Compound, Space group, Method, Remark, Enthalpy of mixing ΔH_mix from the P4/nmm end members MgAgBi and MgAgSb [meV/atom]
Ag4BiMg4Sb3, "I4mm, tetragonal", OFR2, doubtful: it includes the strain energy of another functional's geometry, 4.579
Ag2BiMg2Sb, "Imma, orthorhombic", MACE-MPA-0 (machine-learned potential), doubtful: the cell and its end members may not have kept one structure, 6.826